DFT results

Within PBEsol, In2MnAlO6 in P-6m2 (1 + 1 superlattice) is found to have a total magnetic moment per atom of 0.4 Bohr magnetons per atom.
Sr2SeSO6 in P-1 (superlattice period 2 + 2) was studied in PBEsol, where its average distance from Se to its 3 nearest neighbors equals 1.713 Å.